Computed values

We ran DFT (r2SCAN) on Cu self-diffusion along the coincidence interface of Cu(111) with Si-terminated 3C-SiC(111) (13:9 surface unit cells, twist angle 13.9°, in-plane strain in SiC of -1.4% and -1.4%) (remark: this method missed its lab check; an idealized interface) and found that its formation energy of the Cu vacancy is 0.97 eV and its formation energy of the Cu self-interstitial is 2.22 eV. When Cu self-diffusion along the Σ9 (111)/(-1-15)[1-10] asymmetric tilt grain boundary in fcc Cu is calculated with DFT (r2SCAN) (remark: this method missed its lab check), the formation energy of the Cu vacancy is 0.75 eV and the formation energy of the Cu self-interstitial is 1.17 eV. When Cu self-diffusion along the coincidence interface of Cu(111) with O-terminated α-quartz SiO2(0001) (4:1 surface unit cells, twist angle 0°, in-plane strain in SiO2 of 2.8% and 2.8%) is calculated with RPBE (remark: the same calculation in r2SCAN missed its lab check; an idealized interface), the formation energy of the Cu vacancy is 0.38 eV and the formation energy of the Cu self-interstitial is 0.74 eV.